{"compound": "TaMoN2", "space_group": "P-6m2, No. 187", "system": "(11-20) surface plane, t_film = 7.2 Å", "method": "DFT (r2SCAN)", "nearest-neighbor distance averaged over all atoms [Å]": 2.115, "height difference between the highest and lowest nuclei in the film [Å]": 5.605, "closest atom–atom distance [Å]": 2.056}
{"compound": "WRh3", "space_group": "I4/mmm, No. 139", "system": "(100) surface plane, t_film = 5.7 Å", "method": "DFT (r2SCAN)", "nearest-neighbor distance averaged over all atoms [Å]": 2.587, "height difference between the highest and lowest nuclei in the film [Å]": 3.945, "closest atom–atom distance [Å]": 2.524}